## La2CrIr3P4 (P-4m2)
PBEsol+DMFT results
long-time d-shell moment in the paramagnet (maximum over sites): 2.724 μB
largest instantaneous d-shell moment m_inst: 3.170 μB

## chromium diboride (CrB2) (R-3m), -2.4% (10-10) biaxial strain
PBEsol+DMFT results
long-time d-shell moment in the paramagnet (maximum over sites): 0.156 μB
largest instantaneous d-shell moment m_inst: 1.838 μB
quasiparticle mass enhancement: 1.196

## CoPdN3 (R3c)
PBEsol+DMFT results
long-time d-shell moment in the paramagnet (maximum over sites): 0.141 μB
largest instantaneous d-shell moment m_inst: 1.519 μB
quasiparticle mass enhancement: 1.141

## ScCrB4 (Cmmm)
PBEsol+DMFT results
long-time d-shell moment in the paramagnet (maximum over sites): 0.214 μB
largest instantaneous d-shell moment m_inst: 1.888 μB
quasiparticle mass enhancement: 1.209

## A15 V3Au (Pm-3n)
PBEsol+DMFT results
long-time d-shell moment in the paramagnet (maximum over sites): 0.539 μB
largest instantaneous d-shell moment m_inst: 1.996 μB
quasiparticle mass enhancement: 1.527

## Co8NiAg (P3m1), +1% (11-20) biaxial strain
PBEsol+DMFT results
long-time d-shell moment in the paramagnet (maximum over sites): 0.915 μB
largest instantaneous d-shell moment m_inst: 1.651 μB
quasiparticle mass enhancement: 2.268

## MoAu2 (Cmcm)
PBEsol+DMFT results
long-time d-shell moment in the paramagnet (maximum over sites): 0.302 μB
largest instantaneous d-shell moment m_inst: 1.871 μB
quasiparticle mass enhancement: 1.203

## PtCo3 (Imm2)
PBEsol+DMFT results
long-time d-shell moment in the paramagnet (maximum over sites): 0.998 μB
largest instantaneous d-shell moment m_inst: 1.698 μB
quasiparticle mass enhancement: 2.431

## MnMo7 (P4/mmm), +1.6% (100) biaxial strain, out-of-plane dimension fixed
PBEsol+DMFT results
long-time d-shell moment in the paramagnet (maximum over sites): 1.815 μB
largest instantaneous d-shell moment m_inst: 2.648 μB
quasiparticle mass enhancement: 2.131

## ZrCo2As2 (P-3m1), in the unit cell of ZrCo2P2
PBEsol+DMFT results
long-time d-shell moment in the paramagnet (maximum over sites): 0.140 μB
largest instantaneous d-shell moment m_inst: 1.366 μB
quasiparticle mass enhancement: 1.251

## V4Fe5Al (P4/mmm)
PBEsol+DMFT results
long-time d-shell moment in the paramagnet (maximum over sites): 0.755 μB
largest instantaneous d-shell moment m_inst: 1.871 μB
quasiparticle mass enhancement: 1.773

## VW4S6Se4 (P3m1)
PBEsol+DMFT results
long-time d-shell moment in the paramagnet (maximum over sites): 0.618 μB
largest instantaneous d-shell moment m_inst: 1.932 μB
quasiparticle mass enhancement: 1.297

## HfVO4 (C2/m), +2.4% biaxial strain in the (001) plane
PBEsol+DMFT results
long-time d-shell moment in the paramagnet (maximum over sites): 1.016 μB
largest instantaneous d-shell moment m_inst: 1.571 μB

## Fe2Pd8Ni (C2/m)
PBEsol+DMFT results
long-time d-shell moment in the paramagnet (maximum over sites): 3.019 μB
largest instantaneous d-shell moment m_inst: 3.126 μB

## NbW2B6 (R-3m)
PBEsol+DMFT results
long-time d-shell moment in the paramagnet (maximum over sites): 0.076 μB
largest instantaneous d-shell moment m_inst: 1.672 μB
quasiparticle mass enhancement: 1.021

## Hf3Zr3RhSb2 (P-62m)
PBEsol+DMFT results
long-time d-shell moment in the paramagnet (maximum over sites): 0.031 μB
largest instantaneous d-shell moment m_inst: 1.248 μB
quasiparticle mass enhancement: 1.006

## MoPd2 (Cmcm)
PBEsol+DMFT results
long-time d-shell moment in the paramagnet (maximum over sites): 0.136 μB
largest instantaneous d-shell moment m_inst: 1.840 μB
quasiparticle mass enhancement: 1.138

## Zr3NbAl2C2 (P3m1)
PBEsol+DMFT results
long-time d-shell moment in the paramagnet (maximum over sites): 0.093 μB
largest instantaneous d-shell moment m_inst: 1.696 μB
quasiparticle mass enhancement: 1.027

## Cu7Fe (Fm-3m)
PBEsol+DMFT results
remark: not the ground state
long-time d-shell moment in the paramagnet (maximum over sites): 2.341 μB
largest instantaneous d-shell moment m_inst: 2.554 μB

## γ′-TiCo3
PBEsol+DMFT results
long-time d-shell moment in the paramagnet (maximum over sites): 0.341 μB
largest instantaneous d-shell moment m_inst: 1.617 μB
quasiparticle mass enhancement: 1.627

## Hf2MnCo3 (P6_3/mmc)
PBEsol+DMFT results
remark: not the ground state
long-time d-shell moment in the paramagnet (maximum over sites): 1.782 μB
largest instantaneous d-shell moment m_inst: 2.613 μB
quasiparticle mass enhancement: 2.552

## Co3Pt2Pd5 (P4/mmm)
PBEsol+DMFT results
long-time d-shell moment in the paramagnet (maximum over sites): 1.846 μB
largest instantaneous d-shell moment m_inst: 1.994 μB

## Mn3Ge (Pm-3m), shear strain of +4.5% between the [001] and [110] directions
PBEsol+DMFT results
long-time d-shell moment in the paramagnet (maximum over sites): 1.921 μB
largest instantaneous d-shell moment m_inst: 2.608 μB

## WCr2PtN (P4/mmm)
PBEsol+DMFT results
long-time d-shell moment in the paramagnet (maximum over sites): 1.396 μB
largest instantaneous d-shell moment m_inst: 2.448 μB
quasiparticle mass enhancement: 2.364

## Ti4CoNi3 (Cm)
PBEsol+DMFT results
long-time d-shell moment in the paramagnet (maximum over sites): 0.119 μB
largest instantaneous d-shell moment m_inst: 1.629 μB
quasiparticle mass enhancement: 1.221

## Ti3Co13 (P-6m2), pressurized to 16 GPa
PBEsol+DMFT results
long-time d-shell moment in the paramagnet (maximum over sites): 0.513 μB
largest instantaneous d-shell moment m_inst: 1.616 μB
quasiparticle mass enhancement: 1.682

## Cr2Au3Cu (P4/mmm), in the unit cell of Cr2Co3Cu
PBEsol+DMFT results
long-time d-shell moment in the paramagnet (maximum over sites): 0.602 μB
largest instantaneous d-shell moment m_inst: 2.068 μB
quasiparticle mass enhancement: 1.476

## Fe3Pt (P4/mmm)
PBEsol+DMFT results
long-time d-shell moment in the paramagnet (maximum over sites): 2.269 μB
largest instantaneous d-shell moment m_inst: 2.613 μB

## RhCoNi2Al4 (Amm2)
PBEsol+DMFT results
long-time d-shell moment in the paramagnet (maximum over sites): 0.285 μB
largest instantaneous d-shell moment m_inst: 1.348 μB
quasiparticle mass enhancement: 1.324

## Fe10SnGe (C2/m)
PBEsol+DMFT results
long-time d-shell moment in the paramagnet (maximum over sites): 2.323 μB
largest instantaneous d-shell moment m_inst: 2.604 μB

## NbCu7 (Fm-3m), in the unit cell of CrCu7
PBEsol+DMFT results
long-time d-shell moment in the paramagnet (maximum over sites): 0.987 μB
largest instantaneous d-shell moment m_inst: 1.989 μB
quasiparticle mass enhancement: 1.553

## Mn2Pb (P-62m)
PBEsol+DMFT results
long-time d-shell moment in the paramagnet (maximum over sites): 3.506 μB
largest instantaneous d-shell moment m_inst: 3.647 μB